When Co2NiAl [P4/mmm] (at 12 GPa) is calculated with DFT-PBEsol, the magnetization M is 0.66 Bohr magnetons per atom.